Calculations on KAs2Te (space group P21/m) with r2SCAN+rVV10 yield a net moment of 0.00 μB/atom.

Calculations on UCoNiSi2 (space group P4/nmm) with r²SCAN yield a density of 9.24 g/cm³, an energy above competing phases of 0 meV/atom, a cohesive energy of 5.50 eV/atom and a states at Fermi level of 0.34 per eV per atom.

Calculations on ordered CsI0.8Cl0.2 (space group No. 166) with GGA-PBE yield a volume of 56.9 Å³/atom.

With HSE, we obtain for the silver bismuth selenide AgBiSe2 (space group No. 186) a theoretical least direct gap of 1.22 eV.

Calculations on NbK2SbO6 (space group No. 225) with GGA-PBE yield a shear modulus of 112 GPa and a Young's modulus of 273 GPa.

Calculations on O3-type CrKO2 with r2SCAN+U+rVV10 yield a theoretical least direct gap of 3.40 eV.

Calculations on AgF2 (space group P41212) with r²SCAN yield an energy of formation of -1.31 eV/atom. As measured, AgF2 (Pbca) has a formation enthalpy of -370 kJ/mol (298 K).

Calculations on the scandium platinum silicide Sc2PtSi2 (space group No. 12) with r²SCAN yield a volume of 17.3 Å³/atom.

Calculations on the barium niobium molybdenum oxide Ba3Nb2Mo2O12 (space group No. 123) with r²SCAN yield a density of 6.26 g/cm³, an energy above competing phases of 51 meV/atom, a cohesive energy of 6.22 eV/atom and a states at Fermi level of 0.34 per eV per atom.

Calculations on Ag2CuF6 (space group P21/c) with r²SCAN yield a largest atomic moment of 0.81 μB, a magnetisation of 0.00 T and a lead of parallel spins over the best other order of -15 meV per magnetic atom.

Calculations on CrBaHO2 (space group No. 38) with r²SCAN yield a net moment of 0.00 μB/atom.

Calculations on the strontium iron ruthenium oxide Sr2FeRuO4 (space group No. 139) with r²SCAN yield a density of 5.87 g/cm³, an energy above competing phases of 202 meV/atom and a cohesive energy of 5.29 eV/atom.